First-principles data

* •Al≡N3 dangling bond with an added F, near the interface of Si₃N₄ on polar-face Al₀.₂₅Ga₀.₇₅N, 0.7 Å into the Al0.25Ga0.75N from interface 1, the metal face, (0001), of Al0.25Ga0.75N against Si3N4: HISS (remark: one site in one model; the site was built around H, so may be tight; a lower structure may be missing; not checked against measurements) binding energy with respect to atomic F (positive = exothermic binding), q = 0 → 0 6.98 eV, energy cost of removing the bound F as a free atom with the Fermi energy at the valence band edge Ev of Al₀.₂₅Ga₀.₇₅N 3.29 eV, energy cost of removing the bound F as a free atom with EF at mid-gap of Al₀.₂₅Ga₀.₇₅N 5.59 eV, F binding energy relative to the gas-phase atom (positive when bound, electron chemical potential at the Al₀.₂₅Ga₀.₇₅N CBM) 6.98 eV
* V_O + F near the Al₂SiO₅/GaN(0001) interface, 1.1 Å into the amorphous Al2SiO5 from interface 2, the N face, (000-1), of GaN against Al2SiO5: DFT (r2SCAN) (remark: one site in one model; not checked against measurements) binding energy with respect to atomic F (positive = exothermic binding), q = +1 → +1 6.86 eV, F binding energy relative to the gas-phase atom (positive when bound, electron chemical potential at the GaN CBM) 5.78 eV
* •N≡Ga3 dangling bond with an added F, near the interface of Si₃N₄ on polar-face GaN, 1.1 Å into the GaN from interface 2, the N face, (000-1), of GaN against Si3N4: HISS (remark: one site in one model; the site was built around H, so may be tight; a lower structure may be missing; the passivant doesn't stay bonded at the defect; the defect moves or rebonds away from this site; not checked against measurements) binding energy with respect to atomic F (positive = exothermic binding), q = -1 → -1 2.35 eV, energy cost of removing the bound F as a free atom with EF at mid-gap of GaN 2.35 eV, F binding energy relative to the gas-phase atom (positive when bound, electron chemical potential at the GaN CBM) 4.04 eV
* substitutional W on an Ga site with added F near the amorphous HfO₂/amorphous InGaZnO₄ interface, 2.8 Å into the amorphous InGaZnO4 from interface 1: HISS (remark: one site in one model; a lower state of another sort isn't counted; its depth differs with its charge; not checked against measurements) binding energy Eb referenced to an isolated F atom, positive for a bound state, for the Fermi level at the valence band maximum of amorphous InGaZnO₄ 1.11 eV, energy required to remove the F atom to a free atom, with the Fermi level at midgap of amorphous InGaZnO₄ 2.89 eV
* •N≡Ga3 dangling bond with an added F, near the interface of SiO₂ on polar-face GaN, 1.1 Å into the GaN from interface 2, the N face, (000-1), of GaN against SiO2: hybrid DFT (HSE06) (remark: one site in one model; the site was built around H, so may be tight; a lower structure may be missing; a nearby site is lower; a lower state of another sort isn't counted; not checked against measurements) binding energy with respect to atomic F (positive = exothermic binding), q = 0 → 0 1.44 eV
* an O vacancy with added F near the interface of orthorhombic Hf0.5Zr0.5O2(100) on amorphous SiO2, 3.0 Å into the orthorhombic Hf0.5Zr0.5O2 from interface 1: hybrid DFT (HSE06) (remark: one site in one model; a nearby site is lower; a lower state of another sort isn't counted; not checked against measurements) binding energy (positive if bound) relative to a free F atom (Fermi level at the VBM of orthorhombic Hf0.5Zr0.5O2) 2.74 eV, binding energy (positive if bound) relative to a free F atom (Fermi level at mid-gap of orthorhombic Hf0.5Zr0.5O2) 5.52 eV
* V_O + F near the interface of amorphous SiO₂ on beta-Ga₂O₃(-201), 1.0 Å into the β-Ga2O3 from interface 1: HISS (remark: one site in one model; not checked against measurements) binding energy with respect to atomic F (positive = exothermic binding), q = +1 → +1 6.96 eV, binding energy (positive if bound) relative to a free F atom (Fermi level at the VBM of β-Ga2O3) 2.27 eV, binding energy (positive if bound) relative to a free F atom (Fermi level at mid-gap of β-Ga2O3) 4.95 eV, binding energy (positive if bound) relative to a free F atom (Fermi level at the CBM of β-Ga2O3) 5.82 eV
* V_O+F near the a-Al₂O₃/SnO(001) interface, 2.7 Å into the SnO from interface 1: HSE06+D3(BJ) (remark: one site in one model; includes a wider rearrangement of the stack; not checked against measurements) binding energy with respect to atomic F (positive = exothermic binding), q = +1 → +1 4.53 eV
* Se vacancy with one F atom added, near the a-Al₂O₃/ML-WSe₂ interface, 1.6 Å into the monolayer WSe2 from interface 1: HSE06+D3(BJ) (remark: one site in one model; not checked against measurements) binding energy (positive if bound) relative to a free F atom, Fermi level at the CBM of monolayer WSe₂ 5.91 eV
* an O vacancy with added F near the interface of SiO2 on the polar faces of 4H-SiC (model 3), 0.8 Å into the amorphous SiO2 from interface 1, the Si face, (0001), of 4H-SiC against SiO2: HISS (remark: one site in one model; its depth differs with its charge; not checked against measurements) binding energy with respect to atomic F (positive = exothermic binding), q = +1 → +1 7.00 eV, energy released on capture of an isolated fluorine atom from vacuum (EF − EV = 0 in 4H-SiC) 6.08 eV
* an N vacancy with added F near the interface of Al2O3 on GaN(0001), 4.1 Å into the GaN from interface 1, the Ga face, (0001), of GaN against Al2O3: HISS (remark: one site in one model; not checked against measurements) binding energy with respect to atomic F (positive = exothermic binding), q = +2 → +2 6.50 eV, binding energy with respect to atomic F (positive = exothermic binding), q = +1 → +1 4.11 eV, binding energy with respect to atomic F (positive = exothermic binding), q = 0 → 0 4.70 eV, energy cost of removing the bound F as a free atom with the Fermi energy at the valence band edge Ev of GaN 5.58 eV, energy cost of removing the bound F as a free atom with EF at mid-gap of GaN 5.34 eV, F binding energy relative to the gas-phase atom (positive when bound, electron chemical potential at the GaN CBM) 4.18 eV